Computed values

Compound & Space group & System & Method & Result \\
\hline
Hf3S3Se5Ti & - & Se-site Sb (site 1 of 5) in a sheet, 1 in 15 & HSE06 hybrid DFT & calculated maximum gap around the Fermi energy 0.354 eV; calculated energy separation between the highest filled and lowest empty states 0.000 eV \\
S6Sr & C2/c, No. 15 & - & MACE-MPA-0 (machine-learned potential) & E_f -0.48 eV per atom \\